Computed values

zinc-blende FeN [F-43m], (1 1 0) surface plane, film 10.3 angstroms in thickness by DFT-PBEsol (remark: doubtful) -> mean nearest-neighbour distance 1.775 Å, vertical distance between the film's topmost and bottommost nuclei 8.989 Å, closest atom–atom distance 1.733 Å
tetragonal Mo3Ta3N4 [P4mm], (1 1 0) surface plane, film 6.5 angstroms in thickness by DFT-PBE -> mean nearest-neighbour distance 2.093 Å, vertical distance between the film's topmost and bottommost nuclei 4.809 Å, closest atom–atom distance 2.047 Å
bcc Fe [Im-3m], (001) surface, 7.2 Å film by DFT-PBEsol -> mean nearest-neighbour distance 2.411 Å, vertical distance between the film's topmost and bottommost nuclei 5.602 Å, closest atom–atom distance 2.404 Å
SrHfRu2Ge2 [Pmn21], (100) surface, 8.8 Å film by DFT-PBE -> mean nearest-neighbour distance 2.551 Å, vertical distance between the film's topmost and bottommost nuclei 7.623 Å, closest atom–atom distance 2.415 Å
alpha-cristobalite SiO2 [P43212], (0 0 1) surface plane, film 5.3 angstroms in thickness by DFT-PBEsol -> mean nearest-neighbour distance 1.568 Å, vertical distance between the film's topmost and bottommost nuclei 3.758 Å, closest atom–atom distance 1.522 Å
monoclinic PbSiGe2 [Cm], (0 1 0) surface plane, film 6.3 angstroms in thickness by DFT-PBE -> mean nearest-neighbour distance 2.544 Å, vertical distance between the film's topmost and bottommost nuclei 5.052 Å, closest atom–atom distance 2.333 Å
orthorhombic ordered GaAs0.2Sb0.8 [Imm2], (1 0 0) surface plane, film 6.5 angstroms in thickness by DFT-PBE -> mean nearest-neighbour distance 2.609 Å, vertical distance between the film's topmost and bottommost nuclei 4.957 Å, closest atom–atom distance 2.477 Å
cubic ZnAgMg2 [Fm-3m], (1 1 0) surface plane, film 11.7 angstroms in thickness by DFT-PBE -> mean nearest-neighbour distance 2.851 Å, vertical distance between the film's topmost and bottommost nuclei 9.584 Å, closest atom–atom distance 2.820 Å
monoclinic Nb2PdS6 [C2/m], two-dimensional structure, 2-layer slab by rev-vdW-DF2 -> mean nearest-neighbour distance 2.413 Å, z_max − z_min of the atomic positions 9.540 Å, mean layer spacing 5.866 Å
orthorhombic TaTiSi4 [F222], (1 1 0) surface plane, film 6.2 angstroms in thickness by DFT-r2SCAN -> mean nearest-neighbour distance 2.437 Å, vertical distance between the film's topmost and bottommost nuclei 5.637 Å, closest atom–atom distance 2.366 Å
rock-salt BiY, (0 0 1) surface plane, film 9.4 angstroms in thickness by DFT-PBEsol -> mean nearest-neighbour distance 3.064 Å, vertical distance between the film's topmost and bottommost nuclei 6.473 Å, closest atom–atom distance 3.005 Å
orthorhombic In2BSb3 [Imm2], (1 0 0) surface plane, film 6.3 angstroms in thickness by DFT-PBEsol -> mean nearest-neighbour distance 2.458 Å, vertical distance between the film's topmost and bottommost nuclei 4.906 Å, closest atom–atom distance 2.237 Å
monoclinic ordered Zr0.5Ti0.5Si [P21/m], (0 1 0) surface plane, film 3.7 angstroms in thickness by DFT-PBEsol -> mean nearest-neighbour distance 2.519 Å, vertical distance between the film's topmost and bottommost nuclei 2.081 Å, closest atom–atom distance 2.378 Å
alpha-cristobalite GeO2 [P41212], (100) surface, 5.0 Å film by DFT-PBEsol -> mean nearest-neighbour distance 1.777 Å, vertical distance between the film's topmost and bottommost nuclei 2.265 Å, closest atom–atom distance 1.765 Å
monoclinic MoWS2Se2 [Cm], two-dimensional structure, 2-layer slab by r²SCAN+D3(BJ) -> mean nearest-neighbour distance 2.442 Å, z_max − z_min of the atomic positions 9.793 Å, mean layer spacing 6.406 Å
trigonal GaIn2AsSb2 [P3m1], (11-20) surface plane, film 8.8 angstroms in thickness by DFT-r2SCAN -> mean nearest-neighbour distance 2.645 Å, vertical distance between the film's topmost and bottommost nuclei 7.660 Å, closest atom–atom distance 2.622 Å